With LDA, we obtain for the NaBC(11-20) surface (space group P63/mmc, #194) (film 4.2 angstroms in thickness) an electron affinity χ of 2.9 eV.
Calculations on neutral interstitial magnesium in BaMgAu (space group P31m, #157) (pure-element reservoirs, 27-atom supercell) with r²SCAN yield a formation enthalpy of 1.3 eV.